First-principles data

Calculations on an In atom (bonded to 6 O; 3.87 Å from the defect) at an O vacancy holding two H (charge +2; as one H on metal and a hydroxyl; the missing O was bonded to 2 In and 1 Ga; nearest metals Ga at 1.9 Å, In at 2.0 Å, In at 2.3 Å, Ga at 3.3 Å and Zn at 3.6 Å) in amorphous InGaZnO<sub>4</sub> generated with a cooling rate of 3 K/ps with r2SCAN meta-GGA (remark: not checked against measurements; a learned potential made the glass; without the cell's charged background, about 0.2 eV higher per unit of positive charge; with the core hole its sign may differ) yield an In 1s XPS binding energy shift (initial-state approximation) referenced to the mean of all In sites in the defect-free film of 0.21 eV and an initial-state chemical shift of the In 1s XPS binding energy from the same atom's defect-free value of -0.04 eV.